{"formula": "SbAsTe2S", "sg": "R3m", "xc": "rev-vdW-DF2", "formation enthalpy [eV/atom]": -0.11}